Computed values

1. low-density a-InGaZnO4 model with ρ = 5.53 g·cm⁻³, O atom (bonded to 1 In and 2 Ga; 3.51 Å from the defect) at an O vacancy (charge +2; the missing O was bonded to 2 In and 2 Ga; nearest metals In at 2.3 Å, Ga at 2.5 Å, In at 2.6 Å, Ga at 3.0 Å and Ga at 3.3 Å): LAK on r2SCAN geometries (remark: such values missed their lab check; a learned potential made the glass) ¹⁷O quadrupolar coupling constant C_Q 5.15 MHz